Calculated properties

Task: estimate the r2SCAN result for C at the coincidence interface of Cu(111) with C-terminated 3C-SiC(-1-1-1) (interfacial solute density of one atom per 0.72 nm², 13:9 surface cells in coincidence at 13.9°, SiC side strained by -1.4% and -1.4%) (remark: not checked against measurements; an idealized interface, with no sites tried inside the SiC; includes a transfer of charge that parted faces wouldn't have).
Answer: free-surface segregation energy from an interstitial site in bulk Cu (negative if bound) (solute on the SiC fracture surface) -0.66 eV